hydroxylated monoclinic ZrO2(-111), with 4.5 bridging OH per nm², Cl atom (bonded to Zr of the surface) of intact adsorbed Si2Cl6, coverage 0.75 per nm² | r2SCAN on r2SCAN+rVV10 geometries (remark: partly dissociated, with a bond stretched by over 18%; a bond of the surface opens) | ground-state partial charge on Cl from Bader analysis: -0.73 e | Bader charge on Cl in the core-hole state, including the charge of the hole: -0.03 e | gain in QTAIM electron population of the adsorbate due to the core hole (exaggerates the charge transfer): 0.19
alpha-quartz silica, pair made of a gallium dopant on a silicon site and a potassium interstitial, lowest formation energy configuration for each q | HSE06 (remark: depends on the cell's size; not checked against measurements) | minimum principal component of the elastic dipole tensor for q = 0 (positive = expansive): 6.1 eV | middle principal value of the elastic dipole tensor Pij at q = 0 (positive = expands the crystal): 7.0 eV | highest principal component of the elastic dipole tensor, P_max (charge state 0, positive for expansion of the host): 14.2 eV
reaction Ti(N(CH3)2)Cl2* → Ti(N(CH3)2)Cl* + Cl* on Si/Ti-terminated C54-TiSi2(131) (axes a < b < c) | r2SCAN+rVV10//rev-vdW-DF2 (remark: the same calculation in rev-vdW-DF2 missed its lab check) | Ea from the adsorbed reactant: 0.95 eV
decomposition of adsorbed Ir(CH₂CHCH₂)(CO)₂ to adsorbed Ir(CH₂CHCH₂)(CO) and adsorbed CO on the Ir(100) surface | optB88-vdW//rev-vdW-DF2 (remark: the same calculation in rev-vdW-DF2 missed its lab check) | Ea from the adsorbed reactant: 0.05 eV
interstitial H atom near the interface of a GeO₂ layer on Ge(110), amorphous GeO₂ layer, 4.8 Å away from interface 2, bonded to 1 oxygen atom(s) when the charge is +1 and 1 when it is -1 | HISS (remark: one site in one model; a metastable level in HSE06; the H stays a proton, with its electrons on the stack's own atoms; its depth differs with its charge; the same calculation in HSE06 missed its lab check) | 0/-1 trap level above the germanium valence band edge: 0.66 eV
interstitial C atom close to the interface between SiO₂ and 4H-SiC(11̄00), 0.6 Å into the amorphous SiO₂ layer from interface #2, charge-+2 geometry bonded to 1 C + 1 O, charge--2 geometry bonded to 1 C + 2 Si | HSE06 (remark: one site in one model; one charge is only metastable; not converged with the cell's size; this method missed its lab check) | (-1/-2) charge transition level above the VBM of 4H-SiC: 3.39 eV | EC − E(-1/-2) for 4H-SiC: -0.25 eV | (-1/-2) charge transition level above the VBM of amorphous SiO₂: 5.87 eV | trap level (-1/-2) below EC of a-SiO₂: 1.61 eV
a-In–Ga–Zn–O with cation ratio In:Ga:Zn = 2:1:1, O atom (neighbours Zn at 1.91 Å (which has 3 O), Zn at 1.97 Å (4 O), In at 2.15 Å (5 O), Zn at 2.19 Å (5 O)), pristine, quenched model 7, 1 eV broadening, energies calibrated against the measured ZnO peak | r2SCAN with half a core hole (remark: such values missed their lab check; a learned potential made the glass) | O K-edge absorption threshold (taken at a cross-section of 0.25 Mb): 531.95 eV | intensity-weighted mean energy of the O K-edge absorption (528–548 eV): 538.51 eV | O K-edge XANES peak energy (peak 1 of 3): 534.8 eV | O K-edge absorption peak energy (2nd of 3 peaks): 537.6 eV | E_peak (O K-edge absorption, peak 3 of 3): 541.8 eV
decomposition of AlI₃* to AlI₂* + I* on Al/Co-terminated CoAl(110) preloaded with 3.3 I/nm², slab cell with a surface area of 0.91 nm² | rev-vdW-DF2 (remark: this method missed its lab check on clean surfaces' barriers) | Ea from the adsorbed reactant: 0.20 eV | transition-state energy referenced to the vapor-phase reactant: -2.52 eV | change in transition-state energy from the clean surface, with both energies relative to the gas: 0.91 eV
the second intermediate in the aqueous cleavage of the Si-O bond of Si(OH)2F-OSi(OH)3 (a cluster model of SiO2) by acid hydrolysis with H3O⁺, 6 further explicit waters, etchant at 1 mol/L, associative path; at this point: adduct | ωB97M-V/SMD//B3LYP-D4 | Wiberg bond index of the Si–O bond to the leaving group: 0.39 | IAO partial charge of the central Si: 1.94 e | IAO charge q(O) of the leaving atom: -0.87 e
corundum (alumina), nickel dopant on an aluminum site, charge 0, spin 1/2, about C1 symmetry, nucleus: O with 3 Al at 1.85 to 1.96 Å and 1 Ni at 1.98 Å, 1.98 Å from the atom with the most spin | HSE06 | a_iso(¹⁷O): -33.9 MHz | A_dip(¹⁷O) (A∥ = A_iso + 2A_dip): -8.35 MHz | CQ(¹⁷O): 2.66 MHz | η_EFG: 0.80 | net spin within the atom's Voronoi cell: 0.040 electrons | s-orbital spin population in the atom's PAW sphere: 0.004 electrons
amorphous In-Zn-O with In:Zn = 1:5, O atom (neighbours Zn at 1.93 Å (which has 4 O), Zn at 1.97 Å (4 O), Zn at 1.98 Å (4 O), Zn at 2.04 Å (4 O)), pristine, quenched model 3, 1 eV broadening, energies calibrated against the measured ZnO peak | LAK with a full core hole on r2SCAN geometries (remark: such values missed their lab check; a learned potential made the glass) | O K-edge absorption threshold (taken at a cross-section of 0.25 Mb): 532.03 eV | intensity-weighted mean energy of the O K-edge absorption (528–548 eV): 538.48 eV | O K-edge XANES peak energy (peak 1 of 3): 534.3 eV | O K-edge absorption peak energy (2nd of 3 peaks): 535.9 eV | E_peak (O K-edge absorption, peak 3 of 3): 537.5 eV
interstitial H near the interface of pseudomorphic Si on Si0.75Ge0.25(001), 6.8 Å into Si from interface 1, 2 Si bonds at q = +1, 1 Si bonds at q = -1 | TASK (remark: one site in one model; its depth differs with its charge; the same calculation in HSE06 missed its lab check) | effective correlation energy U (negative for negative-U behavior), charge state 0: -0.12 eV
niobium diboride (P6/mmm), Pdᵢ diffusion | RPBE on r2SCAN geometries (remark: not checked against measurements) | in-plane migration barrier, (001) plane: 3.60 eV | upper bound on the barrier to 3D long-range migration, Em: 3.64 eV | highest saddle-point energy along the Pd diffusion path relative to bulk Pd: 10.27 eV | true interstitial energy above the ground-state configuration on a host lattice site: 3.45 eV | migration barrier for purely interstitial diffusion, without occupying a host lattice site: 0.14 eV
polar orthorhombic HfO₂ (space group Pca2_1) with 6.25% of the cations replaced by Sr and 6.25% by Mo, unstressed, one Hf₂₈Sr₂Mo₂O₆₄ special quasi-random structure, single-domain, long axis labelled 1, positive 3 along the polarization relative to the fluorite parent phase | LDA (remark: not checked against measurements) | e33: -1.71 C m⁻² | e31: -1.74 C m⁻² | e32: -1.49 C m⁻² | e15: -0.17 C m⁻² | e24: 0.79 C m⁻²
HZO (Pc), pair made of a scandium dopant on a hafnium site and an yttrium dopant on a zirconium site, polar orthorhombic phase, Hf and Zr in alternate (001) planes, charge -1, spin 1/2, about C1 symmetry, nucleus: Hf with 7 O at 2.04 to 2.22 Å, 2.17 Å from the atom with the most spin | HSE06 (remark: this charge is never the stable one; the isotropic part lacks core polarization) | A_iso(¹⁷⁷Hf): -19.3 MHz | dipolar ¹⁷⁷Hf hyperfine coupling constant T (A∥ = a_iso + 2T): -0.68 MHz
interstitial O near the interface of amorphous Al2O3 on amorphous In3GaZn2O8, 5.0 Å into the amorphous Al2O3 from interface 2, bonded to 2 Al + 1 O at charge 0, bonded to 3 Al at charge -2 | HSE06 (remark: one site in one model; its depth differs with its charge; this method missed its lab check) | isotropic hyperfine coupling constant A_iso of the 17O nucleus with the most spin density, charge state -1: -41.6 MHz